DFT results

brookite titanium dioxide [Pbca, No. 61], +4.5% [100]/[001] shear strain by DFT (r2SCAN) => computed bandgap 2.7 eV; vs expt.: unstrained TiO2 (brookite, Pbca): band gap 3.0 eV
Pt2S3Te [P3m1, No. 156], biaxially strained by +3% in the (0001) plane by BEEF-vdW (remark: doubtful: it relaxed to a cell whose proportions differ from the given one's by over 8%) => volume per atom 22 Å^3/atom
intermetallic Nb3W2Mo [P2/m, No. 10], +0.75% uniaxial deformation along [001] by TM => N(E) within ~0.2 eV of E_F 0.659 states/eV per atom
barium cobalt nickel antimonide (BaCoNiSb2) [I-4m2, No. 119] by rev-vdW-DF2+SOC => magnetic moment per atom 0.2 μB/atom
BaSr2ZnSi2O8 [P-3m1], -2.25% biaxial strain in the (11-20) plane by DFT (PBEsol) => volume per atom 13 Å^3/atom
Na2HgGeSSe3 [Cm, No. 8] by hybrid DFT (HSE06) => volume per atom 26 Å^3/atom
CsGeTeS2 [P1, No. 1] by DFT (PBEsol) => computed direct band gap 1.048 eV
V6C3N [R3, No. 146] by r²SCAN+SOC => N(E) within ~0.2 eV of E_F 0.633 states/eV per atom